First-principles data

compound  space group  functional  result
hexagonal Sc2Fe3Si  No. 194  DFT (r2SCAN)  mean Bader charge on scandium atoms 1.46 e; mean Bader charge on iron atoms -0.62 e; mean Bader charge on silicon atoms -1.06 e
monoclinic IrPt2Ga8  No. 12  DFT (r2SCAN)  mean Bader charge on iridium atoms -1.11 e; mean Bader charge on platinum atoms -1.16 e; mean Bader charge on gallium atoms 0.43 e
hexagonal MnAl2Si  No. 194  DFT (r2SCAN)  mean Bader charge on manganese atoms -1.75 e; mean Bader charge on aluminum atoms 1.40 e; mean Bader charge on silicon atoms -1.04 e
monoclinic ordered Cs0.5K0.5InCl2  No. 10  r2SCAN+rVV10  mean Bader charge on cesium atoms 0.84 e; mean Bader charge on potassium atoms 0.86 e; mean Bader charge on indium atoms 0.78 e; mean Bader charge on chlorine atoms -0.81 e
cubic Zr7Te  No. 225  DFT (r2SCAN)  mean Bader charge on zirconium atoms 0.21 e; mean Bader charge on tellurium atoms -1.47 e
cubic Tb3SiBr3  No. 214  r2SCAN+rVV10  mean Bader charge on terbium atoms 1.54 e; mean Bader charge on silicon atoms -2.18 e; mean Bader charge on bromine atoms -0.81 e
tetragonal Cr8Co  No. 139  DFT (r2SCAN)  mean Bader charge on chromium atoms 0.09 e; mean Bader charge on cobalt atoms -0.73 e
monoclinic NiIrGa  No. 8  DFT (r2SCAN)  mean Bader charge on nickel atoms 0.10 e; mean Bader charge on iridium atoms -0.83 e; mean Bader charge on gallium atoms 0.73 e
monoclinic Re3S4Br  No. 14  DFT (r2SCAN)  mean Bader charge on rhenium atoms 0.99 e; mean Bader charge on sulfur atoms -0.63 e; mean Bader charge on bromine atoms -0.45 e
orthorhombic Nb6VMo5  No. 71  DFT (r2SCAN)  mean Bader charge on niobium atoms 0.49 e; mean Bader charge on vanadium atoms 0.36 e; mean Bader charge on molybdenum atoms -0.66 e
tetragonal YNiBi2  No. 129  DFT (r2SCAN)  mean Bader charge on yttrium atoms 1.65 e; mean Bader charge on nickel atoms -0.46 e; mean Bader charge on bismuth atoms -0.60 e
tetragonal Sr2Au3Ga4Al  No. 115  DFT (r2SCAN)  mean Bader charge on strontium atoms 1.41 e; mean Bader charge on gold atoms -1.22 e; mean Bader charge on gallium atoms -0.03 e; mean Bader charge on aluminum atoms 0.96 e
orthorhombic Na2Ga2GeSe6  No. 43  r2SCAN+rVV10  mean Bader charge on sodium atoms 0.86 e; mean Bader charge on gallium atoms 1.08 e; mean Bader charge on germanium atoms 1.07 e; mean Bader charge on selenium atoms -0.83 e
hexagonal Mg15V  No. 187  DFT (r2SCAN)  mean Bader charge on vanadium atoms -4.93 e
triclinic C12H14N2O10U  No. 2  r2SCAN+rVV10  mean Bader charge on nitrogen atoms -1.31 e; mean Bader charge on hydrogen atoms 0.41 e; mean Bader charge on uranium atoms 3.12 e; mean Bader charge on carbon atoms 0.47 e; mean Bader charge on oxygen atoms -1.19 e
monoclinic C12H12CuN2O6  No. 9  r2SCAN+rVV10  mean Bader charge on nitrogen atoms -1.32 e; mean Bader charge on hydrogen atoms 0.28 e; mean Bader charge on copper atoms 1.20 e; mean Bader charge on carbon atoms 0.46 e; mean Bader charge on oxygen atoms -1.24 e
orthorhombic ZrTiN  No. 59  DFT (r2SCAN)  mean Bader charge on zirconium atoms 0.68 e; mean Bader charge on titanium atoms 1.29 e; mean Bader charge on nitrogen atoms -1.97 e
monoclinic Cr4Fe  No. 12  DFT (r2SCAN)  mean Bader charge on chromium atoms 0.12 e; mean Bader charge on iron atoms -0.50 e
orthorhombic Ga5As2PS3  No. 25  DFT (r2SCAN)  mean Bader charge on gallium atoms 1.02 e; mean Bader charge on arsenic atoms -0.77 e; mean Bader charge on phosphorus atoms -0.90 e; mean Bader charge on sulfur atoms -0.88 e
monoclinic Y2V4Si3C3  No. 15  DFT (r2SCAN)  mean Bader charge on yttrium atoms 1.63 e; mean Bader charge on vanadium atoms 1.25 e; mean Bader charge on silicon atoms -0.95 e; mean Bader charge on carbon atoms -1.80 e
hexagonal Ti6Sn2P  No. 189  DFT (r2SCAN)  mean Bader charge on titanium atoms 0.99 e; mean Bader charge on tin atoms -1.74 e; mean Bader charge on phosphorus atoms -2.46 e
Y6Ru2In  Immm  DFT (r2SCAN)  mean Bader charge on yttrium atoms 1.20 e; mean Bader charge on ruthenium atoms -2.51 e; mean Bader charge on indium atoms -2.20 e
tetragonal Cr3Rh4Ir  No. 139  DFT (r2SCAN)  mean Bader charge on chromium atoms 0.88 e; mean Bader charge on rhodium atoms -0.53 e; mean Bader charge on iridium atoms -0.53 e
Na2SrCdF6  P21/c  DFT (r2SCAN)  mean Bader charge on sodium atoms 0.91 e; mean Bader charge on strontium atoms 1.71 e; mean Bader charge on cadmium atoms 1.49 e; mean Bader charge on fluorine atoms -0.83 e